{"formula": "zinc-blende BP", "sg": "F-43m", "xc": "DFT-LDA", "remark": "doubtful: it includes the strain energy of another functional's geometry", "ΔE relative to the WZ phase [meV/atom]": -11.75}